1. Zn2TeS [I-42d, no. 122], temperature: 300, bands: hse06, carriers: electrons, doping: 19: phonons at Γ and the response to a field (r²SCAN) static relative permittivity supplied to AMSET 10.0, effective polar phonon frequency in energy units 33 meV
2. chromium(III) vanadate-III: HSE06 (remark: without scattering by spins) HSE06 lattice thermal conductivity in the a direction at 300 K from the phonon BTE 29.94 W/mK, HSE06 phonon thermal conductivity in the b direction at 300 K from Boltzmann transport theory 26.71 W/mK, BTE-predicted c-direction phonon thermal conductivity κph at 300 K in HSE06 28.36 W/mK, orientation-averaged phonon thermal conductivity at 300 K excluding phonon-isotope scattering (BTE with the HSE06 hybrid functional) 28.49 W/mK, largest eigenvalue of the κl tensor at 300 K (HSE06 + BTE) 29.94 W/mK
3. Zn2Ge3O8 [C2/m, no. 12]: r2SCAN magnetic moment 0.00 μ_B/atom
4. HfSeS [P3m1, no. 156]: HSE06+D3 magnetic moment 0.00 μ_B/atom
5. Na2PdS2 (sodium palladium sulfide) [Cmc21, no. 36]: HSE06+D3 theoretical energy band gap 2.08 eV
6. Ti2B3 [Cmcm]: r2SCAN mass density 4.56 g/cm³, E_compound − E_competing phases 1 meV atom⁻¹, atomisation energy per atom 6.62 eV/atom, N(EF) 0.27 per eV per atom
7. In3VO6 (indium vanadium oxide) [Ia-3, no. 206], gap: own, wavelength: 589, thickness: 30: r²SCAN+U theoretical absorption onset relative to the band gap 1.50 eV, theoretical Kane energy EP of the lowest direct interband transition 0.00 eV, refractive index at 589 nm 2.24, birefringence Δn at 589 nm 0.000
8. rhombohedral lanthanum gallium oxide: HSE06 magnetic moment 0.00 μ_B/atom
9. Pd6S [P-31c]: r2SCAN compression modulus 154 GPa
10. intermetallic BaPdCuAl5 [Imm2, no. 44]: r2SCAN modulus of elasticity in shear 54 GPa, Young's modulus E 131 GPa
11. Hf4ZrC5 (hafnium zirconium carbide) [I4/m, no. 87], (001) surface plane: r2SCAN vacuum work function 4.12 eV
12. intermetallic YbPd [Pm-3m, no. 221]: r2SCAN mass density 11.15 g/cm³, E_compound − E_competing phases 23 meV atom⁻¹, atomisation energy per atom 3.91 eV/atom, N(EF) 2.63 per eV per atom